Calculations on SnTiPtSe6 (space group P-31m) with MS-PBEl (remark: doubtful: it includes the strain energy of another functional's geometry) yield a relative energy E_rel (reference: P312 ordering) of -31.86 meV atom⁻¹. Calculations on LaNd2SnO (space group P4/mmm) (-2% biaxial strain in the (001) plane) with HSE06 yield a net magnetization of 1.6 μB per atom.